BaCu2Al (Pmmn), (010) surface plane, 10.4 Å thick
functional: HSE06
workfunction: 3.20 eV

IrInO4 (P2_1/c), (001) surface plane, 10.5 Å thick
functional: PBEsol
surface energy σ: 1.44 J/m²

NiTeO4 (Imma), neutral vacancy on the Ni sublattice (V_Ni), 24-atom host supercell
functional: r2SCAN+rVV10
remark: not the ground state
total spin magnetic moment of the cell: 4 μ_B
largest atomic spin magnetic moment: 1.668 μ_B

plutonium oxyfluoride (P4/nmm), (100) surface plane, 5.9 Å thick
functional: HSE06
remark: doubtful
calculated electronic band gap: 1.82 eV

Mg5Pt6In (Immm), (001) surface, 18.8 Å film
functional: LDA
density of states N(E) averaged over approximately EF ± 0.2 eV: 0.314 states/eV per atom

Li2CdGeS4 (Fmm2)
functional: r2SCAN
CBM effective mass: 0.27 m₀

Ti2CrPt9 (P4/mmm), W substituting for Cr, 1 in 4
functional: r2SCAN
remark: doubtful
total spin magnetic moment of the cell: 11.6 μ_B

CuGaW2O8 (C2/c), Zn substituting for Ga, 1 in 4
functional: PBEsol
energy of substitution: 0.81 eV

Nb8W2Mo (C2/m), (001) surface, 12.2 Å film
functional: PBEsol
workfunction: 3.99 eV

HfTe4 (P4/mcc), (110) surface plane, 13.8 Å thick
functional: r2SCAN
density of states N(E) averaged over approximately EF ± 0.2 eV: 0.154 states/eV per atom

barium metatantalate (P-31m)
functional: MACE-MPA-0+D3(BJ) (machine-learned potential)
G_VRH: 40.54 GPa
aggregate Young's modulus Y (VRH): 105.9 GPa
elastic constant C11: 218.0 GPa
elastic constant C12: 112.9 GPa
elastic constant C13: 41.99 GPa
elastic constant C33: 95.95 GPa

HfTiNbN3 (P3m1), (11-20) surface plane, 9.3 Å thick
functional: BEEF-vdW
density of states N(E) averaged over approximately EF ± 0.2 eV: 0.490 states/eV per atom

Co4Pd (P-3m1), (10-10) surface, 8.8 Å film
functional: r2SCAN
net magnetic moment μ: 1.57 μ_B/atom

InGa5P3As3 (P3m1), neutral Li interstitial, 36-atom cell
functional: HSE06
calculated largest Eg near the Fermi energy: 1.148 eV
calculated HOMO-LUMO gap: 0.000 eV

MgAg2SnSe4 (I-42m), Bi on the Sn site (Bi_Sn), substituted fraction x = 1/4
functional: HSE06
calculated largest Eg near the Fermi energy: 0.516 eV
calculated HOMO-LUMO gap: 0.000 eV

MgTa4Rh5 (P4/mmm), (101) surface plane, 11.4 Å thick
functional: r2SCAN+SOC
remark: doubtful: it includes the strain energy of another functional's geometry
surface energy σ: 2.49 J/m²